DFT results

Si(100) 2×1 with both atoms of every dimer bearing one H, etch step (*Si)2(*SiH)SiH + H2O(g) → (*Si)(*SiH)SiH(OH) + *SiH (H2O breaking the Si-Si back bond), A = 1.18 nm² per surface cell; r2SCAN+rVV10; zero-point correction to the activation barrier from the adsorbed state: -0.06 eV; ΔZPE‡ (separated reactants → TS): -0.01 eV; change in zero-point energy on adsorption, before reaction: 0.05 eV; ΔE_ZPE for the reaction, from isolated reactants to product: 0.01 eV
otherwise H-saturated Si(001)(2×1), reaction C2H2(g) → C2H2* (addition to dangling bonds; one C atom bonds to each site) at the two atoms of one dimer (bare Ge and bare Ge), lateral cell area of 2.36 nm²; r2SCAN+rVV10; zero-point energy correction to the activation energy from the adsorbed state: -0.02 eV; difference in zero-point energy between the transition state and the separated reactants: 0.01 eV; zero-point vibrational contribution to ΔE_ads in the pre-reaction state: 0.03 eV; change in zero-point energy from the separated reactants to the product: 0.13 eV
Ge(111), with one Cl on each top Ge atom, etch step (*Ge)3GeCl + Cl(g) → (*Ge)2GeCl2 + *Ge• (Cl• breaking the Ge-Ge back bond), 1.25 nm² cell; r2SCAN+rVV10 (remark: its electronic state is in doubt; the saddle may be that of another motion); zero-point correction to the activation barrier (from an intermediate): -0.04 eV
β-Si3N4(0001) surface with 6.0 NH2 and 6.0 NH groups per nm², etch step (*N)2SiF2 + H2(g) → (*N)SiHF2 + *NH (H2 breaking the Si-N back bond; once the site has reacted with 1 HF; the site also has a dative bond to *NH2), A = 1.50 nm² per surface cell; r2SCAN+rVV10; zero-point correction to the activation barrier from the adsorbed state: 0.08 eV; ΔZPE‡ (separated reactants → TS): 0.15 eV; change in zero-point energy on adsorption, before reaction: 0.07 eV
hydroxylated α-cristobalite SiO2(101) surface with a single-silanol density of 4.9 OH/nm², etch step (*O)3SiF + HF(g) + H2O(g) → (*O)2SiF2 + *OH + H2O(g) (HF breaking the Si-O back bond, with H2O as the proton's relay), A = 1.63 nm² per surface cell; r2SCAN+rVV10; zero-point correction to the activation barrier from the adsorbed state: -0.05 eV; ΔZPE‡ (separated reactants → TS): 0.14 eV; zero-point vibrational energy correction to the coadsorption energy of both reactants before reaction: 0.19 eV; zero-point contribution to the reaction energy with reactants and products both at infinite separation: 0.10 eV
H-passivated Si(001)-2×1, except at the reaction site, with a single subsurface C atom just below that site, reaction Si2H6(g) → SiH3* + SiH3* (dissociative adsorption) at the two atoms of one dimer (bare Si and bare Si), lateral cell area of 2.36 nm²; r2SCAN+rVV10; zero-point energy correction to the activation energy from the adsorbed state: -0.07 eV; difference in zero-point energy between the transition state and the separated reactants: -0.03 eV; zero-point vibrational contribution to ΔE_ads in the pre-reaction state: 0.04 eV; change in zero-point energy from the separated reactants to the product: 0.06 eV
clean Si0.25Ge0.75(001)-(2×1) surface, reaction BH3(g) → BH2* + H* (dissociative adsorption) at the two atoms of one dimer (bare Si and bare Si), lateral cell area of 2.51 nm²; r2SCAN+rVV10 (remark: one random arrangement of the alloy); zero-point energy correction to the activation energy from the adsorbed state: -0.05 eV; difference in zero-point energy between the transition state and the separated reactants: 0.05 eV; zero-point vibrational contribution to ΔE_ads in the pre-reaction state: 0.10 eV; change in zero-point energy from the separated reactants to the product: 0.07 eV
Re(0001) with 3.8 O/nm² on the terrace, etch step *ReO + *O → ReO2(g) (the Re is an adatom, and takes O from the terrace), A = 1.05 nm² per surface cell; r2SCAN+rVV10; zero-point correction to the activation barrier: -0.02 eV
monoclinic HfO2(-111) with hydroxyl coverages of 2.3 OH/nm² (terminal) and 2.3 OH/nm² (bridging), reaction O-H* + O-Hf(MeCp)2(OMe)* → (O)2Hf(MeCp)2* + MeOH (later ligand exchange; following O-H* + Hf(MeCp)2Me(OMe) → O-Hf(MeCp)2(OMe)* + CH4; the grafted Hf is bonded to one O of the surface), lateral cell area of 1.31 nm²; r2SCAN+rVV10 (remark: other bonds change too); zero-point correction to the activation barrier: -0.04 eV; ΔZPE of reaction (to separated products): -0.09 eV
H-covered (000-1) surface of GaN, reaction Mg(C5H5)2(g) + H* → MgC5H5* + C5H6(g) (exchange with a surface group; the molecule's C atom bonds to the surface group's H atom, and the rest of the molecule stays on the surface) at a surface N atom, H-covered to 0.75 monolayer, 1.05 nm² periodic surface cell; r2SCAN+rVV10; zero-point correction to the activation barrier (from an intermediate): -0.08 eV; difference in zero-point energy between the transition state and the separated reactants: -0.10 eV; zero-point vibrational contribution to ΔE_ads in the pre-reaction state: 0.00 eV; ΔE_ZPE of the overall reaction, from separated reactants to separated products: -0.06 eV
fluorinated rutile SnO2(110), with 4.7 terminal F and 4.7 bridging F per nm², etch step *SnF + HCl(g) → *SnF-Cl + H (on 1 F) (HCl splitting its H-Cl bond), 1.29 nm² cell; r2SCAN+rVV10 (remark: sensitive to the slab's thickness); zero-point correction to the activation barrier from the adsorbed state: 0.00 eV; ΔZPE‡ (separated reactants → TS): 0.04 eV; change in zero-point energy on adsorption, before reaction: 0.04 eV
Pt(111) with 3.7 F/nm² on the terrace, etch step *PtF2 + *F → PtF3(g) (the Pt is an adatom, and takes F from the terrace), A = 1.07 nm² per surface cell; r2SCAN+rVV10 (remark: its electronic state is in doubt); zero-point correction to the activation barrier: -0.02 eV
Ru(0001) with 1.0 Br/nm² on the terrace, etch step *RuBr + *Br → RuBr2(g) (the Ru is an adatom, and takes Br from the terrace), A = 1.01 nm² per surface cell; r2SCAN+rVV10; zero-point correction to the activation barrier: 0.00 eV
unpassivated, adsorbate-free Si(001) surface, 2×1, reaction Si2H6(g) → Si2H5* + H* (dissociative adsorption; Si2H5 goes to the Si atom and H to the As atom) at the two atoms of one dimer (bare Si and bare As), lateral cell area of 2.36 nm²; r2SCAN+rVV10; zero-point energy correction to the activation energy from the adsorbed state: -0.12 eV; difference in zero-point energy between the transition state and the separated reactants: -0.11 eV; zero-point vibrational contribution to ΔE_ads in the pre-reaction state: 0.02 eV
AlN(10-10), outermost Al atoms each bonded to one NH2, outermost N atoms each bonded to one H, reaction N-AlMe(OiPr)* + H → N-AlMe* + iPrOH (ligand's removal by a hydrogen atom; following N-H* + AlMe2(OiPr) → N-AlMe(OiPr)* + CH4; the grafted Al is bonded to one N and one NH2 of the surface), lateral cell area of 0.93 nm²; r2SCAN+rVV10; zero-point energy correction to the activation energy from the adsorbed state: 0.02 eV; difference in zero-point energy between the transition state and the separated reactants: 0.11 eV; zero-point vibrational contribution to ΔE_ads in the pre-reaction state: 0.09 eV; ΔE_ZPE of the overall reaction, from separated reactants to separated products: 0.27 eV
H-terminated Si(001)-(2×1) with one subsurface P atom directly below the reaction site, reaction GeH4(g) + H* → GeH3* + H2(g) (exchange with a surface group; the molecule's Ge atom gives one of its own H atoms to the leaving group, and takes the surface's) at a surface Si atom, lateral cell area of 2.36 nm²; r2SCAN+rVV10 (remark: the saddle covers only part of the step); zero-point energy correction to the activation energy from the adsorbed state: -0.13 eV; difference in zero-point energy between the transition state and the separated reactants: -0.09 eV